Calculated properties

regular near-interface Si-Si bond in SiO$_{2}$/Si(001) after S addition (model 2), in the silicon, 1.9 Å away from interface 1 by TASK (remark: one site in one model; one charge is only metastable; the passivant doesn't stay bonded at the defect; the defect moves or rebonds away from this site; the same calculation in HSE06 missed its lab check) → transition level above valence band of Si (+2/0) -0.76 eV, transition level above valence band of Si (+1/0) -0.95 eV